Computed values

When TlAgMnBr4 (P21/m) is calculated with r2SCAN+U+rVV10, the volume per atom is 29.6 Å³/atom.
When C16H8N4O4 (P-1) is calculated with r2SCAN+rVV10, the ΔE_f is -0.21 eV/atom.
When PtIn6Ge2O9 (Fm-3m) is calculated with r²SCAN, the platinum electric field gradient (V_zz) is 0.00 ×10²¹ V/m², the indium electric field gradient (V_zz) is -17.9 ×10²¹ V/m², the EFG asymmetry parameter η at the In site is 0.00, the magnitude of C_Q(In) is 335 MHz, the highest nuclear quadrupole resonance frequency of indium is 55.8 MHz and the germanium electric field gradient (V_zz) is 0.00 ×10²¹ V/m².
We ran r2SCAN+rVV10 on C7H8CdN4O5S (P21) and found that its valence-band separation E_v1 − E_v2 is 0.00 eV.
We ran HSE on LiBaCoF6 (P21/c) and found that its calculated lowest direct bandgap is 4.39 eV.
We ran HSE on Na3BeO3 (P21/c) and found that its largest sphere-integrated O moment magnitude is 0.43 Bohr magnetons.
We ran r²SCAN on Sr2Rh2Ga3 (C2/m) and found that its width of the energy range where the principal components of Re ε differ in sign is 0.00 eV and its avg. Im ε_inter for λ from 800 to 2500 nm is 35.
We ran r2SCAN shifted to the HSE06 gap on InAlTeO6 (P-31c) and found that its refractive index at 589 nm (E ⊥ c) is 1.93 and its index of refraction for c-polarized light (589 nm) is 1.88.
When Sb2O3 (P212121) is calculated with HSE, the calculated energy gap is 3.55 eV. In experiments on Sb2O3 (phase not stated), the band gap is 4.2 eV.
We ran r2SCAN+rVV10 on RbNp2Cl8 (P-1) and found that its magnetisation μ_0M is 0.29 T and its DOS spin polarization at E_F is 100 %.
When LiCrF4 (P21/c) is calculated with r2SCAN+U, the volume per atom is 10.5 Å³/atom.
When InTaO4 (Pnc2) is calculated with r²SCAN, the hole effective mass along [001] is 1.1 m_0, the m_h* along a is 3.1 m_0 and the hole mass along the b-axis is 8.9 m_0.